- OH/H-terminated GaN(10-10) surface, with one OH atop every topmost Ga and one H atop every topmost N, recoil ejection of Ga(OH) from the surface, T = 0 K, supercell area 0.99 nm², one trajectory following a 12.06 eV outward normal recoil of the whole Ga(OH) species, with its Ga atom 2.15 Å deeper than the topmost atom and 3 Ga–N bonds to the surface: r2SCAN molecular dynamics normal component of the Ga(OH) kinetic energy after 10.3 fs 10.71 eV, normal component of the Ga(OH) kinetic energy after 20.8 fs 8.21 eV, normal component of the Ga(OH) kinetic energy after 34.3 fs 5.31 eV, normal component of the Ga(OH) kinetic energy after 50.8 fs 3.07 eV, normal component of the Ga(OH) kinetic energy after 73.3 fs 1.67 eV, normal component of the Ga(OH) kinetic energy after 103.3 fs 0.88 eV